Crystal  Space group  Theory  Result
Cs2RbHgF6  Fm-3m  r²SCAN  volume magnetization μ$_{0M}$ 0.053 T; spin polarisation at the Fermi level -100 %
KCdPuCl6  P-31c  r2SCAN+rVV10  volume magnetization μ$_{0M}$ 0.21 T
TiCoRhSn  F$\bar{4}$3m, cubic  r²SCAN  volume magnetization μ$_{0M}$ 0.39 T; spin polarisation at the Fermi level 100 %
V$_2$RuRh  Amm2, orthorhombic  r²SCAN  volume magnetization μ$_{0M}$ 0.041 T; spin polarisation at the Fermi level 0.0 %
Co$_3$RuIr$_4$  P4/mmm, tetragonal  r²SCAN  volume magnetization μ$_{0M}$ 0.25 T; spin polarisation at the Fermi level -13 %
Zr$_2$V$_3$Mn  R$\bar{3}$m, rhombohedral  r²SCAN  volume magnetization μ$_{0M}$ 0.20 T; spin polarisation at the Fermi level -53 %
LaRuPF  P4/nmm  r²SCAN  volume magnetization μ$_{0M}$ 0.044 T; spin polarisation at the Fermi level 16 %
Fe3SnGe  R-3m  r²SCAN  volume magnetization μ$_{0M}$ 1.09 T; spin polarisation at the Fermi level -17 %
BiNpCl$_6$  R$\bar{3}$, rhombohedral  r2SCAN+rVV10  volume magnetization μ$_{0M}$ 0.20 T
ZrNiGeAs  P4/nmm  r²SCAN  volume magnetization μ$_{0M}$ 0.063 T; spin polarisation at the Fermi level -69 %
Ti$_4$NbBi$_4$  I4/m, tetragonal  r²SCAN  volume magnetization μ$_{0M}$ 0.10 T; spin polarisation at the Fermi level 26 %
V6O13  C2/m  r2SCAN+U  volume magnetization μ$_{0M}$ 0.21 T; spin polarisation at the Fermi level 100 %
BaMn$_2$Al$_9$  P6/mmm, hexagonal  r²SCAN  volume magnetization μ$_{0M}$ 0.20 T; spin polarisation at the Fermi level -41 %
CeInGa2I6  R3  r2SCAN+U  volume magnetization μ$_{0M}$ 0.026 T
Cs$_2$LiNp$_2$S$_6$  C2/m, monoclinic  r2SCAN+rVV10  volume magnetization μ$_{0M}$ 0.18 T
Mn$_2$PtCu  I$\bar{4}$m2, tetragonal  r²SCAN  volume magnetization μ$_{0M}$ 0.002 T; spin polarisation at the Fermi level -7 %